Within r2SCAN on HSE06 geometries, the (Al_Hf + N_O) complex in HZO in Pc, No. 7 (polar orthorhombic phase, Hf and Zr in alternate (001) planes, charge -1, spin 1/2, on the O site with 2 Hf and 1 Zr at a mean 2.11 Å, about C1 symmetry, nucleus: O with 2 Hf at 2.02 to 2.16 Å and 1 Zr at 2.16 Å, 2.69 Å from the atom with the most spin) (remark: this charge is never the stable one; in a test radical the isotropic part was over 25% off the all-electron value) is found to have an isotropic hyperfine interaction with the oxygen-17 nucleus of -17.8 MHz and a ¹⁷O anisotropic HFCC A_aniso (A∥ = A_iso + 2A_aniso) of -8.09 MHz.

Within HSE06 on r2SCAN+rVV10 geometries, tetragonal (P42/nmc) ZrO2 with Pr on 6.25% of the cation sites and compensating vacancies on 1.56% of the O sites (stress-free, one quasi-random Zr30Pr2O63 cell) (remark: the same calculation in r2SCAN+rVV10 missed its lab check) is found to have an energy above the polar orthorhombic phase (Pca2_1) of 4.1 meV per formula unit.

The band of the bend of CH bonded to two C and two Mo (mixed with the C-C stretch of CH bonded to two C and Mo; skeletal bend at CH bonded to two C and two Mo; the 2nd highest in wavenumber of 3 such; one mode per cell) at the reacting site after the step aniline → NHPh* + H* (aniline dissociates at a bond to H) on bare molybdenum (110) substrate (1.1 nm² cell) was studied in r2SCAN+rVV10 (remark: not checked against measurements; the product may have lower forms), where its I_IR per cell (E ⊥ surface) equals 0.1 km/mol.

the reaction SiH3Cl* → SiH3* + Cl* on Ru/Si-terminated CsCl-type RuSi(110) precovered with 7.2 Cl per nm² (0.97 nm² cell) was studied in r2SCAN+rVV10//rev-vdW-DF2 (remark: the same calculation in rev-vdW-DF2 missed its lab check on clean surfaces' barriers; the layer rearranges into a higher form than its reference, and a lower one may exist; the saddle has no imaginary mode on a rigid slab; the surface itself rearranges), where its E_TS − E_IS, with the adsorbed reactant as initial state equals 1.12 eV.